DFT results

chalcopyrite AgAlTe2, Fe substitutional on Al, 10% Fe substitution | TM (remark: doubtful) | computed widest gap near the Fermi level 0.645 eV; vs experiment: undoped AgAlTe2 (chalcopyrite, I-42d): band gap = 2.27 eV (direct)
In2Al3PSb4 (Imm2, #44) | HSE06 | computed widest gap near the Fermi level 0.974 eV | computed gap between filled and empty levels 0.974 eV
InGa4Al3P8 (Pm, #6), Ge substitutional on Ga (site 3 of 3), site fraction 1/8 | r²SCAN+rVV10 | computed widest gap near the Fermi level 1.396 eV | computed gap between filled and empty levels 0.000 eV
Mn3ZnF8 (C222, #21) | CAM-B3LYP (remark: not the ground state) | computed widest gap near the Fermi level 6.958 eV | computed gap between filled and empty levels 6.958 eV | largest spin moment on one atom 4.488 μB
Bi4STe5 (P1, #1), Ge substitutional on Bi (site 4 of 4), site fraction 1/12 | HSE06+D3(BJ) | computed widest gap near the Fermi level 0.552 eV | computed gap between filled and empty levels 0.000 eV
LiCNS (Pnma, #62), Te substitutional on S, site fraction 1/16 | PBEsol (remark: doubtful: the cell isn't fully relaxed) | computed widest gap near the Fermi level 2.925 eV | computed gap between filled and empty levels 2.925 eV
Al7As5Sb2 (I-4m2), neutral O interstitial, 28-atom cell | DD-r²SCANH | computed widest gap near the Fermi level 1.339 eV | computed gap between filled and empty levels 1.339 eV
AgMnBr3 (C2/m, #12) | TPSSh | computed widest gap near the Fermi level 2.901 eV | computed gap between filled and empty levels 2.901 eV | largest spin moment on one atom 4.515 μB